Simulation summary

| Formula | Space group | Case | Theory | Remark | Specific surface energy [J/m2] |
|---|---|---|---|---|---|
| Hf3Rh2NiGa3 | P-62m, #189 | (10-10) surface plane, 6.1-Å-thick slab | HSE06 | doubtful: it includes the strain energy of another functional's geometry | 2.3 |
| Tl2MnSiSe4 | I-42m, #121 | (100) surface plane, 11.9-Å-thick slab | GGA-PBEsol | not the ground state | 0.2 |
| NaCl-type SrS | - | (110) surface plane, 10.6-Å-thick slab | HSE06 | - | 0.9 |
| La2AgSn2 | P4/mbm, #127 | (100) surface plane, 11.4-Å-thick slab | r²SCAN | - | 0.9 |